First-principles data

Crystal	Space group	Case	Functional	Remark	Highest single-atom vibrational wavenumber with all other atoms frozen [1/cm]	Single-atom vibrational frequency along the axis of intermediate stiffness with all other atoms frozen [1/cm]	Lowest vibrational wavenumber from the single-atom partial Hessian (all other atoms frozen) [1/cm]
sinoite (disilicon dinitride oxide)	-	complex of a Si vacancy and a H interstitial defect (V_Si–H_i), charge -3, C1 symmetry, atom: the defect's H, with 1 O as neighbours	DFT (r2SCAN)	-	3041	985	599
β-Si3N4	P63/m	C on Si's site next to Ge on Si's site, charge -1, C1 symmetry, atom: the defect's C, with 3 N as neighbours	DFT (r2SCAN)	the defect has a further local mode, which wasn't calculated	933	923	401
4H-silicon carbide	#186	complex of C-site B and a F interstitial defect (B_C–F_i), 4H polytype, charge 0, Cs symmetry, atom: the defect's F, with 1 B and 1 Si as neighbours	DFT (r2SCAN)	-	817	296	209
wurtzite aluminum nitride	#186	complex of Al-site Ti and a H interstitial defect (Ti_Al–H_i), charge 0, Cs symmetry, atom: the defect's H, with 1 Ti and 2 Al as neighbours	DFT (r2SCAN)	-	1814	1435	1233